{"formula": "In-doped 4H-SiC (P6₃mc, 1.3×10²¹ cm⁻³, 2.78% of Si sites substituted)", "case": "periodic neutral impurity centers of 3m symmetry, hexagonal site with a first shell of 4 C, pristine r2SCAN lattice vectors, non-SOC calculation", "xc": "TASK on r2SCAN geometries", "remark": "not checked against measurements; another form is close in energy, and other methods may prefer it; its carriers are neither clearly free nor bound; the valence band edge is ill-defined", "calculated center of gravity of the minority-spin in-gap impurity band relative to the valence-band maximum [eV]": 0.20, "calculated bottom of the in-gap minority-spin impurity band, measured from the valence band maximum [eV]": -0.08, "calculated in-gap impurity band (IB) upper edge for minority spin (VBM = 0) [eV]": 0.40, "filling fraction of the minority-spin dopant-induced band in the bandgap [%]": 27, "fraction of the minority-spin in-gap impurity band localized on In [%]": 14, "in-gap IB weight on the NN atoms of In (minority spin, ↓) [%]": 34}
{"formula": "B-doped 3C-SiC (F-43m) with 3.12% of the C sites substituted (1.5×10²¹ cm⁻³)", "case": "non-SOC calculation, ordered array of neutral impurities, host at its undoped r2SCAN lattice constants", "xc": "HSE06 on r2SCAN geometries", "remark": "not checked against measurements; its carriers are neither clearly free nor bound; the valence band edge is ill-defined", "calculated center of gravity of the minority-spin in-gap impurity band relative to the valence-band maximum [eV]": 0.33, "calculated bottom of the in-gap minority-spin impurity band, measured from the valence band maximum [eV]": 0.03, "calculated in-gap impurity band (IB) upper edge for minority spin (VBM = 0) [eV]": 0.47, "filling fraction of the minority-spin dopant-induced band in the bandgap [%]": 50, "fraction of the minority-spin in-gap impurity band localized on B [%]": 18, "in-gap IB weight on the NN atoms of B (minority spin, ↓) [%]": 18}
{"formula": "P-doped 2H-MoTe2 (P63/mmc) with 2.08% of Te sites substituted (5.4×10²⁰ cm⁻³)", "case": "bulk layered structure, periodically repeated neutral impurities, r2SCAN+rVV10 lattice of the pure host, spin-orbit coupling not included", "xc": "LAK on r2SCAN+rVV10 geometries", "remark": "not checked against measurements; its carriers are neither clearly free nor bound; the valence band edge is ill-defined", "calculated center of gravity of the minority-spin in-gap impurity band relative to the valence-band maximum [eV]": 0.28, "calculated bottom of the in-gap minority-spin impurity band, measured from the valence band maximum [eV]": 0.21, "calculated in-gap impurity band (IB) upper edge for minority spin (VBM = 0) [eV]": 0.36, "filling fraction of the minority-spin dopant-induced band in the bandgap [%]": 2, "fraction of the minority-spin in-gap impurity band localized on P [%]": 15, "in-gap IB weight on the NN atoms of P (minority spin, ↓) [%]": 20}
{"formula": "F-43m 3C-SiC with 1.56% N occupancy of the Si site (7.6×10²⁰ cm⁻³)", "case": "regular array of uncharged dopant atoms, r2SCAN-optimized cell of the undoped host, site point group 3m, spin-orbit effects omitted", "xc": "LAK on r2SCAN geometries", "remark": "not checked against measurements", "calculated center of gravity of the minority-spin in-gap impurity band relative to the valence-band maximum [eV]": 0.41, "calculated bottom of the in-gap minority-spin impurity band, measured from the valence band maximum [eV]": 0.23, "calculated in-gap impurity band (IB) upper edge for minority spin (VBM = 0) [eV]": 0.57, "filling fraction of the minority-spin dopant-induced band in the bandgap [%]": 100, "fraction of the minority-spin in-gap impurity band localized on N [%]": 23, "in-gap IB weight on the NN atoms of N (minority spin, ↓) [%]": 24}
{"formula": "β-Ga2O3 (space group C2/m) doped with 3.2×10²¹ cm⁻³ Ce (8.33% substitution on the Ga sublattice)", "case": "periodically repeated neutral dopants, site with 6 O neighbors, r2SCAN lattice constants of the pristine host, no SOC", "xc": "HSE06 on r2SCAN geometries", "remark": "not checked against measurements; the valence band edge is ill-defined", "calculated center of gravity of the minority-spin in-gap impurity band relative to the valence-band maximum [eV]": 0.06, "calculated bottom of the in-gap minority-spin impurity band, measured from the valence band maximum [eV]": 0.01, "calculated in-gap impurity band (IB) upper edge for minority spin (VBM = 0) [eV]": 0.11, "filling fraction of the minority-spin dopant-induced band in the bandgap [%]": 100, "fraction of the minority-spin in-gap impurity band localized on Ce [%]": 8, "in-gap IB weight on the NN atoms of Ce (minority spin, ↓) [%]": 54}
{"formula": "SnO2 (tetragonal, P42/mnm) with 6.25% Bi occupancy of the Sn site (1.7×10²¹ cm⁻³)", "case": "non-SOC calculation, ordered array of neutral impurities, host at its undoped r2SCAN lattice constants", "xc": "LAK on r2SCAN geometries", "remark": "not checked against measurements; its carriers are neither clearly free nor bound", "calculated center of gravity of the minority-spin in-gap impurity band relative to the valence-band maximum [eV]": 2.15, "calculated bottom of the in-gap minority-spin impurity band, measured from the valence band maximum [eV]": 1.48, "calculated in-gap impurity band (IB) upper edge for minority spin (VBM = 0) [eV]": 2.33, "filling fraction of the minority-spin dopant-induced band in the bandgap [%]": 1, "fraction of the minority-spin in-gap impurity band localized on Bi [%]": 31, "in-gap IB weight on the NN atoms of Bi (minority spin, ↓) [%]": 45}
{"formula": "In-doped 3C-SiC (F-43m) with 3.12% of the Si sites substituted (1.5×10²¹ cm⁻³)", "case": "non-SOC calculation, ordered array of neutral impurities, host at its undoped r2SCAN lattice constants", "xc": "r2SCAN meta-GGA", "remark": "not checked against measurements; its carriers are neither clearly free nor bound; the valence band edge is ill-defined", "calculated center of gravity of the minority-spin in-gap impurity band relative to the valence-band maximum [eV]": 0.10, "calculated bottom of the in-gap minority-spin impurity band, measured from the valence band maximum [eV]": -0.04, "calculated in-gap impurity band (IB) upper edge for minority spin (VBM = 0) [eV]": 0.25, "filling fraction of the minority-spin dopant-induced band in the bandgap [%]": 58, "fraction of the minority-spin in-gap impurity band localized on In [%]": 12, "in-gap IB weight on the NN atoms of In (minority spin, ↓) [%]": 29}
{"formula": "c-Si (Fd-3m) at a substitutional N doping level of 9.2×10²⁰ cm⁻³ (atomic fraction 1.85%)", "case": "regular array of uncharged dopant atoms, r2SCAN-optimized cell of the undoped host, site point group 3m, spin-orbit effects omitted", "xc": "LAK on r2SCAN geometries", "remark": "not checked against measurements; another form is close in energy, and other methods may prefer it", "calculated center of gravity of the minority-spin in-gap impurity band relative to the valence-band maximum [eV]": 1.08, "calculated bottom of the in-gap minority-spin impurity band, measured from the valence band maximum [eV]": 0.44, "calculated in-gap impurity band (IB) upper edge for minority spin (VBM = 0) [eV]": 1.39, "filling fraction of the minority-spin dopant-induced band in the bandgap [%]": 0.0, "fraction of the minority-spin in-gap impurity band localized on N [%]": 13, "in-gap IB weight on the NN atoms of N (minority spin, ↓) [%]": 35}
{"formula": "nitrogen-doped SiGe (F-43m) with a dopant concentration of 7.3×10²⁰ atoms/cm³ (3.12% of the germanium replaced)", "case": "periodically doped ordered alloy, neutral dopants in the 3m-symmetric configuration, cell held at the pristine r2SCAN size and shape, no spin-orbit interaction", "xc": "LAK on r2SCAN geometries", "remark": "not checked against measurements", "calculated center of gravity of the minority-spin in-gap impurity band relative to the valence-band maximum [eV]": 1.05, "calculated bottom of the in-gap minority-spin impurity band, measured from the valence band maximum [eV]": 0.61, "calculated in-gap impurity band (IB) upper edge for minority spin (VBM = 0) [eV]": 1.21, "filling fraction of the minority-spin dopant-induced band in the bandgap [%]": 0.0, "fraction of the minority-spin in-gap impurity band localized on N [%]": 11, "in-gap IB weight on the NN atoms of N (minority spin, ↓) [%]": 29}
{"formula": "nitrogen-doped SiGe (F-43m) with a dopant concentration of 8.7×10²⁰ atoms/cm³ (3.7% of the germanium replaced)", "case": "periodically doped ordered alloy, neutral dopants in the 3m-symmetric configuration, cell held at the pristine r2SCAN size and shape, no spin-orbit interaction", "xc": "LAK on r2SCAN geometries", "remark": "not checked against measurements; another form is close in energy, and other methods may prefer it", "calculated center of gravity of the minority-spin in-gap impurity band relative to the valence-band maximum [eV]": 0.90, "calculated bottom of the in-gap minority-spin impurity band, measured from the valence band maximum [eV]": 0.21, "calculated in-gap impurity band (IB) upper edge for minority spin (VBM = 0) [eV]": 1.26, "filling fraction of the minority-spin dopant-induced band in the bandgap [%]": 0.0, "fraction of the minority-spin in-gap impurity band localized on N [%]": 12, "in-gap IB weight on the NN atoms of N (minority spin, ↓) [%]": 32}
{"formula": "boron-doped 4H-SiC (P6_3mc) with [B_C] = 3.8×10²⁰ cm⁻³ (0.781% of that sublattice)", "case": "periodically repeated neutral dopants, k site coordinated by 4 Si, r2SCAN lattice constants of the pristine host, site symmetry 3m, no SOC", "xc": "LAK on r2SCAN geometries", "remark": "not checked against measurements; another form is close in energy, and other methods may prefer it; its carriers are neither clearly free nor bound; the valence band edge is ill-defined", "calculated center of gravity of the minority-spin in-gap impurity band relative to the valence-band maximum [eV]": 0.19, "calculated bottom of the in-gap minority-spin impurity band, measured from the valence band maximum [eV]": 0.02, "calculated in-gap impurity band (IB) upper edge for minority spin (VBM = 0) [eV]": 0.28, "filling fraction of the minority-spin dopant-induced band in the bandgap [%]": 31, "fraction of the minority-spin in-gap impurity band localized on B [%]": 17, "in-gap IB weight on the NN atoms of B (minority spin, ↓) [%]": 16}
{"formula": "3C-SiC (F-43m) with In on 0.926% of the C sites (4.5×10²⁰ cm⁻³)", "case": "periodic array of neutral dopants, at the undoped r2SCAN lattice, no spin-orbit coupling", "xc": "TASK on r2SCAN geometries", "remark": "not checked against measurements", "calculated center of gravity of the minority-spin in-gap impurity band relative to the valence-band maximum [eV]": 1.62, "calculated bottom of the in-gap minority-spin impurity band, measured from the valence band maximum [eV]": 1.56, "calculated in-gap impurity band (IB) upper edge for minority spin (VBM = 0) [eV]": 1.70, "filling fraction of the minority-spin dopant-induced band in the bandgap [%]": 67, "fraction of the minority-spin in-gap impurity band localized on In [%]": 31, "in-gap IB weight on the NN atoms of In (minority spin, ↓) [%]": 25}
{"formula": "SiGe (F-43m) with N on 0.926% of the Si sites (2.2×10²⁰ cm⁻³)", "case": "ordered alloy, periodic array of neutral dopants, at the undoped r2SCAN lattice, no spin-orbit coupling", "xc": "LAK on r2SCAN geometries", "remark": "not checked against measurements", "calculated center of gravity of the minority-spin in-gap impurity band relative to the valence-band maximum [eV]": 0.83, "calculated bottom of the in-gap minority-spin impurity band, measured from the valence band maximum [eV]": 0.67, "calculated in-gap impurity band (IB) upper edge for minority spin (VBM = 0) [eV]": 0.88, "filling fraction of the minority-spin dopant-induced band in the bandgap [%]": 1, "fraction of the minority-spin in-gap impurity band localized on N [%]": 12, "in-gap IB weight on the NN atoms of N (minority spin, ↓) [%]": 35}
{"formula": "N-doped 2H-WSe2 (P63/mmc) with 1.56% of Se sites substituted (5.0×10²⁰ cm⁻³)", "case": "bulk layered structure, periodically repeated neutral impurities, r2SCAN+rVV10 lattice of the pure host, spin-orbit coupling not included", "xc": "TASK on r2SCAN+rVV10 geometries", "remark": "not checked against measurements; its carriers are neither clearly free nor bound; the valence band edge is ill-defined", "calculated center of gravity of the minority-spin in-gap impurity band relative to the valence-band maximum [eV]": 0.14, "calculated bottom of the in-gap minority-spin impurity band, measured from the valence band maximum [eV]": 0.09, "calculated in-gap impurity band (IB) upper edge for minority spin (VBM = 0) [eV]": 0.25, "filling fraction of the minority-spin dopant-induced band in the bandgap [%]": 10, "fraction of the minority-spin in-gap impurity band localized on N [%]": 12, "in-gap IB weight on the NN atoms of N (minority spin, ↓) [%]": 15}
{"formula": "B-doped 4H-SiC (P6₃mc, 3.0×10²¹ cm⁻³, 6.25% of C sites substituted)", "case": "periodically repeated neutral dopants, k site coordinated by 4 Si, r2SCAN lattice constants of the pristine host, site symmetry 3m, no SOC", "xc": "r2SCAN meta-GGA", "remark": "not checked against measurements; another form is close in energy, and other methods may prefer it; its carriers are neither clearly free nor bound; the valence band edge is ill-defined", "calculated center of gravity of the minority-spin in-gap impurity band relative to the valence-band maximum [eV]": 0.29, "calculated bottom of the in-gap minority-spin impurity band, measured from the valence band maximum [eV]": -0.27, "calculated in-gap impurity band (IB) upper edge for minority spin (VBM = 0) [eV]": 0.87, "filling fraction of the minority-spin dopant-induced band in the bandgap [%]": 42, "fraction of the minority-spin in-gap impurity band localized on B [%]": 27, "in-gap IB weight on the NN atoms of B (minority spin, ↓) [%]": 28}
{"formula": "GaN (space group P6_3mc) doped with 9.2×10²⁰ cm⁻³ of Ge replacing 2.08% of the N atoms", "case": "non-SOC calculation, ordered array of neutral impurities, host at its undoped r2SCAN lattice constants", "xc": "r2SCAN meta-GGA", "remark": "not checked against measurements; the valence band edge is ill-defined", "calculated center of gravity of the minority-spin in-gap impurity band relative to the valence-band maximum [eV]": 0.97, "calculated bottom of the in-gap minority-spin impurity band, measured from the valence band maximum [eV]": 0.75, "calculated in-gap impurity band (IB) upper edge for minority spin (VBM = 0) [eV]": 1.13, "filling fraction of the minority-spin dopant-induced band in the bandgap [%]": 67, "fraction of the minority-spin in-gap impurity band localized on Ge [%]": 29, "in-gap IB weight on the NN atoms of Ge (minority spin, ↓) [%]": 24}